| Compound | System | Functional | Remark | Result |
|---|---|---|---|---|
| bare Si(001)-2×1 surface | reaction P(SiH3)3(g) → P(SiH3)2* + SiH3* (dissociative adsorption; the two halves go to the two atoms of one dimer) at whichever two nearby dimer atoms give the lowest path (bare Si and bare Si), lateral cell area of 2.36 nm² | transition-state theory on r²SCAN+rVV10 | this method missed its lab check on barriers; a lower path may exist | log10 k (s⁻¹) for barrier crossing from the adsorbed state, 400 °C 10.1; log10 k (s⁻¹) for barrier crossing from the adsorbed state, 600 °C 10.8; log10 k (s⁻¹) for barrier crossing from the adsorbed state, 800 °C 11.2; log10 k (s⁻¹) for barrier crossing from the adsorbed state, 1000 °C 11.5 |
| otherwise clean Ge(001)-2×1 | reaction Cl* + H* → HCl(g) (recombinative desorption) at the two atoms of one dimer (Ge-Cl and Si-H), 2.56 nm² cell | transition-state theory on HSE06-D3(BJ)//r²SCAN+rVV10 | r2SCAN+rVV10 missed its lab check on barriers; the products lie above the transition state; the saddle may be that of another motion | log10 of the rate coefficient for crossing the barrier, in s⁻¹, at 300 °C -3.4; log10 of the rate coefficient for crossing the barrier, in s⁻¹, at 400 °C -0.7; log10 of the rate coefficient for crossing the barrier, in s⁻¹, at 500 °C 1.3 |
| hydroxylated α-cristobalite SiO₂(101) with 4.9 single silanols per nm² | etch step (*CH2)2(*O)SiF + HF(g) + H2O(g) → (*CH2)(*O)SiF2 + *CH3 + H2O(g) (HF breaking the Si-C back bond, with H2O as the proton's relay; CH2 in place of two of the site's O neighbours), A = 1.63 nm² per surface cell | transition-state theory on r²SCAN+rVV10 | this method missed its lab check on barriers | log10 k (k in s⁻¹) at 25 °C, starting from the adsorbed state -21.7; log10 k (k in s⁻¹) at 250 °C, starting from the adsorbed state -7.3; log10 k (k in s⁻¹) at 600 °C, starting from the adsorbed state 0.4 |